First-principles data

Ni3CsGe4 (R-3m), spin polarisation off / r²SCAN+rVV10 / D_calc: 6.50 g/cm³ / crystal binding energy relative to isolated atoms: 4.16 eV atom⁻¹ / density of states at the Fermi energy: 0.443 per eV per atom
Sc4Si3Te (Cmcm) / r²SCAN+rVV10 / D_calc: 4.10 g/cm³ / decomposition energy (negative if stable): 17 meV/atom / crystal binding energy relative to isolated atoms: 5.22 eV atom⁻¹ / density of states at the Fermi energy: 0.48 per eV per atom
Cs3SiF7 (P4/mbm) / r²SCAN / D_calc: 4.42 g/cm³ / decomposition energy (negative if stable): -6 meV/atom / crystal binding energy relative to isolated atoms: 4.50 eV atom⁻¹
TiSi15C16 (P3m1) / r²SCANh / D_calc: 3.28 g/cm³ / decomposition energy (negative if stable): 79 meV/atom
Cr2B (I4/mcm) / r²SCAN / D_calc: 6.88 g/cm³ / decomposition energy (negative if stable): 66 meV/atom / crystal binding energy relative to isolated atoms: 4.61 eV atom⁻¹ / density of states at the Fermi energy: 0.71 per eV per atom; vs expt.: density 6.53 g/cm³ (tetragonal)
Ti3BO (P21/c) / r²SCAN / D_calc: 4.93 g/cm³ / decomposition energy (negative if stable): 11 meV/atom / crystal binding energy relative to isolated atoms: 6.17 eV atom⁻¹ / density of states at the Fermi energy: 0.54 per eV per atom
Hg4CuZr5 (P4/m), spin polarisation off / r²SCAN / D_calc: 10.78 g/cm³ / crystal binding energy relative to isolated atoms: 3.60 eV atom⁻¹ / density of states at the Fermi energy: 0.964 per eV per atom
ordered In0.5Ga0.5Sb (I-42d) / r²SCAN+rVV10 / D_calc: 5.66 g/cm³ / decomposition energy (negative if stable): 5 meV/atom / crystal binding energy relative to isolated atoms: 3.02 eV atom⁻¹
TiNaSe4 (P21/c) / r²SCAN / D_calc: 4.31 g/cm³ / decomposition energy (negative if stable): 1 meV/atom / crystal binding energy relative to isolated atoms: 3.65 eV atom⁻¹
Eu4As2O (I4/mmm) / r²SCAN+rVV10 / D_calc: 7.32 g/cm³ / decomposition energy (negative if stable): 3 meV/atom / crystal binding energy relative to isolated atoms: 4.55 eV atom⁻¹ / density of states at the Fermi energy: 0.09 per eV per atom
rocksaline WMgN2 / r²SCAN / D_calc: 10.13 g/cm³ / crystal binding energy relative to isolated atoms: 5.89 eV atom⁻¹
Ta4Hf2C5 (C2/m) / r²SCAN / D_calc: 13.82 g/cm³ / decomposition energy (negative if stable): -3 meV/atom / crystal binding energy relative to isolated atoms: 8.38 eV atom⁻¹ / density of states at the Fermi energy: 0.19 per eV per atom